Sc₅GaN₆ (C2/m), (010) face, 14.1 Å film
functional: DFT-PBEsol
computed energy band gap: 0.45 eV

MgCdZnTe₃, (010)-oriented film, about 9 Å thick (on the ordered crystal's own axes)
functional: DFT-HSE06
computed energy band gap: 2.82 eV